DFT results

compound; system; method; remark; energy relative to the start at s = 0.33 Å [meV per 5-atom cell]; energy relative to the start at s = 0.72 Å [meV per 5-atom cell]; energy relative to the start at s = 1.06 Å [meV per 5-atom cell]; energy relative to the start at s = 1.46 Å [meV per 5-atom cell]; energy relative to the start at s = 1.72 Å [meV per 5-atom cell]; energy relative to the start at s = 2.07 Å [meV per 5-atom cell]
AlGaS₂Se monolayer of the α-In₂Se₃ structure type, stacked S-Al-Se-Ga-S upward from the bottom; polar form with its fourfold metal at the bottom, uniform polarization reversal at fixed lattice, starting from fourfold metal below and sixfold above, s = path length over all atoms; r²SCAN+rVV10; not checked against measurements; 2.5; 7.9; 10.4; 3.6; -12.4; -45.2